Calculated properties

- BaPt₂S₄ (space group P2₁/m, monoclinic), at T = 600 K: r²SCAN cubic anharmonic force as a percentage of the harmonic force at classical thermal displacements 23, percent 4-phonon contribution to τ⁻¹ of heat-carrying phonons 16, coherence contribution to lattice thermal conductivity in percent 10
- CsVP₂S₇ (space group C2, monoclinic), at T = 300 K: r²SCAN cubic anharmonic force as a percentage of the harmonic force at classical thermal displacements 17, percent 4-phonon contribution to τ⁻¹ of heat-carrying phonons 21, coherence contribution to lattice thermal conductivity in percent 26
- m-GaTe, at T = 300 K: r2SCAN+rVV10 cubic anharmonic force as a percentage of the harmonic force at classical thermal displacements 18, percent 4-phonon contribution to τ⁻¹ of heat-carrying phonons 8, coherence contribution to lattice thermal conductivity in percent 1
- BaB₄S₇ (space group Pmn2₁, orthorhombic), at T = 600 K: r²SCAN cubic anharmonic force as a percentage of the harmonic force at classical thermal displacements 20, percent 4-phonon contribution to τ⁻¹ of heat-carrying phonons 10, coherence contribution to lattice thermal conductivity in percent 13
- Ca₂MoO₅ (space group C2, monoclinic), at T = 600 K: r²SCAN cubic anharmonic force as a percentage of the harmonic force at classical thermal displacements 21, percent 4-phonon contribution to τ⁻¹ of heat-carrying phonons 16, coherence contribution to lattice thermal conductivity in percent 17
- CaMg₂MnS₄ (space group I4/mmm, tetragonal), at T = 300 K: r²SCAN cubic anharmonic force as a percentage of the harmonic force at classical thermal displacements 19, percent 4-phonon contribution to τ⁻¹ of heat-carrying phonons 25, coherence contribution to lattice thermal conductivity in percent 15
- CaZn₂TeO₆ (space group R3, rhombohedral), at T = 300 K: r²SCAN cubic anharmonic force as a percentage of the harmonic force at classical thermal displacements 14, percent 4-phonon contribution to τ⁻¹ of heat-carrying phonons 22, coherence contribution to lattice thermal conductivity in percent 23
- K₂CuP (space group Cmcm, orthorhombic), at T = 300 K: r2SCAN+rVV10 cubic anharmonic force as a percentage of the harmonic force at classical thermal displacements 25, percent 4-phonon contribution to τ⁻¹ of heat-carrying phonons 15, coherence contribution to lattice thermal conductivity in percent 8